Simulation summary

r2SCAN on r2SCAN+rVV10 geometries gives a surface Hf atom (bonded to 6 O, and to O of the adsorbate; 3.2 Å below the adsorbate-free surface's top heavy atom; one of 3 alike) beside intact adsorbed Hf(OMe)4 on non-crystalline HfO2 carrying 6.7 OH per nm² of surface (areal coverage of 0.84 per square nanometer) (remark: one small patch, and a learned potential made the glass) a Q_Bader of Hf (ground state) of 2.63 e, a QTAIM charge of Hf in the presence of the core hole, including the hole's charge of 2.77 e and a spread of initial-state Hf 4f7/2 binding-energy shifts over like sites (maximum minus minimum) of 0.44 eV.
RPBE on rescaled r2SCAN geometries gives a free-standing 0.7 nm thick (001) film of Ni2Si (Pnma) (12 atomic layers, both faces Ni-terminated and cut 0.64 Å above the next Si layer) (remark: this method missed its lab check on elements' work functions) a work function Φ of 4.56 eV.
RPBE//r2SCAN+rVV10 gives the reaction aniline → C6H6N* + H* (by C-H scission) on bare Ir(111) surface (simulation cell cross-section 1.02 nm²) (remark: not checked against measurements) a reaction energy with the products still adsorbed and the surface annealed, referenced to the separated reactants of 0.52 eV.
HSE06 on r2SCAN geometries gives the coherent (111) twin boundary in carborundum (No. 216) (rotational twin, n-type, carrier concentration 2×10^20 cm^-3) (remark: not checked against measurements; the cell has little or no gap) a planar fault energy of 1.3 mJ/m².
r2SCAN+rVV10 predicts that N atom adsorbed on bare GaN(10-10) (coverage 1.01 per nm², reacted: N2 (with N from the surface, unbound)) (remark: not checked against measurements; other products may be lower) has an adsorption energy with surface reaction, referenced to the gas-phase molecule (exothermic negative) of -3.33 eV.
r2SCAN meta-GGA gives Zr on In's site in bixbyite In2O3 (Ia-3) (charge +1, on the In site with 6 O at 2.13 to 2.23 Å) (remark: such values missed their lab check) an oxygen 1s initial-state chemical shift in binding energy, referenced to the perfect lattice and averaged over the 2 atoms in the lower-valued of 2 distinct sets lying 2.1 Å from the centre of the defect of 0.44 eV, an initial-state ΔEB(O 1s) w.r.t. perfect crystal (avg. of 2 atoms at r = 2.1 Å from defect center, higher-valued of 2 site types at this r) of 0.53 eV, an initial-state contribution to the O 1s XPS binding-energy shift from the pristine crystal, averaged over 2 atoms 2.2 Å from the defect centre of 0.39 eV and an initial-state contribution to the O 1s XPS binding-energy shift from the pristine crystal, averaged over 2 atoms 3.8 Å from the defect centre of 0.37 eV.
ωB97M-V without VV10//ωB97X-D3(BJ) predicts that gaseous ScCl2(NHMe) (name: dichloro(methylamido)scandium) (remark: not checked against measurements) has a mean electronic polarisability at zero frequency of 12.6 Å^3.
a mean-field microkinetic model on RPBE//rev-vdW-DF2 (worse than guessing on published processes) predicts that thermal ALD of Al3Ti on Al-terminated Al3Ti(110) from Ti(N(CH3)2)2Cl2, then Al(C2H5)3 (doses: 10 Pa for 2 s then 100 Pa for 10 s, with 5 s purges) (remark: this model missed its lab check; growth from the precursor alone may be false; the model has no sink for the precursor's carbon, so any that stays limits growth; saturation is unsure, as dense layers rebuild the surface; the cycles deposit an excess of the co-reactant's metal; the co-reactant alone keeps depositing its own metal) has a net Al growth per cycle at 400 °C of 2.9 atoms/nm² and a net Ti growth per cycle at 400 °C of 0.00 atoms/nm².